DFT results

[MACE-MPA-0+D3(BJ) (machine-learned potential)] Al2As3In (No. 156), neutral Li in an interstitial position, 24-atom cell, chemical potentials of the pure elements: E_f = -0.49 eV
[PBE] HfCoNiSi2 (I-4m2), (100) surface, 3.7 Å film: work function Φ = 4.41 eV